First-principles data

| Crystal | Symmetry | Case | Theory | Remark | Result |
|---|---|---|---|---|---|
| VZnGa<sub>2</sub> (100) | I-4m2, No. 119 | 7.3 Å thick film | HSE | doubtful: the cells may be in different spin or electronic states, so their differences needn't come from the stated change | average DOS within approximately ±0.2 eV of the Fermi level 0.403 states/eV per atom |
| Ti4Ni3PtGe4 | P-43m | - | HSE | - | shear modulus (VRH average) 86.51 GPa; polycrystalline Young's modulus (Hill) 221.1 GPa; ΔH<sub>mix</sub> relative to TiPtGe (F-43m) and TiNiGe (F-43m) 19.96 meV per atom; Voigt-Reuss-Hill Poisson ratio ν<sub>VRH</sub> 0.278; polycrystalline longitudinal sound velocity 6.053 km s⁻¹; polycrystalline transverse sound velocity 3.358 km s⁻¹ |
| MgCdHg2Te4 | P-42m | Zn substituting for Cd, 1 in 4 | TASK | - | computed largest spacing between adjacent energy levels near the Fermi level 1.170 eV; computed highest occupied to lowest unoccupied eigenvalue gap 1.170 eV |
| Ta<sub>2</sub>Mn<sub>3</sub>Ge | P6<sub>3</sub>/mmc, No. 194 | - | HSE | - | average DOS within approximately ±0.4 eV of the Fermi level 0.470 states/eV per atom; DOS spin polarization near E<sub>F</sub> -10.08 %; largest local spin magnetic moment μ<sub>spin</sub> 2.783 Bohr magnetons |